Computed values

Nb4CuGaC2 (space group P-6m2) was studied in MACE-MPA-0 (machine-learned potential), where its volume equals 14.6 A^3/atom. The (110) surface of Cs2SiH6 (space group Fm-3m) (5.9 Å film) was studied in GGA-PBEsol, where its EA equals 1.90 eV. Within r²SCAN+D3(BJ), neutral Va_In (site 3 of 3) in Sc5In3N8 (space group Pmmm) (32-atom cell) (remark: doubtful: the moment doesn't fit the electron count, so bands are partly filled on this k-mesh) is found to have a total spin moment per cell of 2.844 Bohr magnetons and a maximum spin magnetic moment on a single atom of 0.385 Bohr magnetons. Within DFT-LDA, Pb2SrCaTe4 (space group P2/m) is found to have an electron effective mass of 0.18 m_0. Within HSE, neutral Fr_i in Fr4AuCl3 (space group Cmmm) (32-atom cell, from the pure elements) (remark: doubtful: it includes the strain energy of another functional's geometry) is found to have a formation energy E_f of 1.89 eV. Within GGA-PBEsol, a neutral F interstitial in YScO3 (space group R-3) (40-atom cell, from the pure elements) is found to have a formation energy E_f of -0.66 eV. Within r²SCAN, the (11-20) surface of CoNi3Cu4 (space group R3m) (4.9 Å film) is found to have a density of states within about 0.2 eV of the Fermi energy of 0.664 states/eV per atom, a spin polarisation in the vicinity of the Fermi level of -38.81 % and a maximum spin magnetic moment on a single atom of 2.111 Bohr magnetons. S_Br in Cs2PoCl2Br4 (space group I4/mmm) (1 in 16) was studied in HSE, where its calculated largest energy gap near the Fermi level equals 1.803 eV, its calculated energy separation between the highest filled and lowest empty states equals 1.526 eV, its total spin moment per cell equals 1 Bohr magnetons and its maximum spin magnetic moment on a single atom equals 0.710 Bohr magnetons.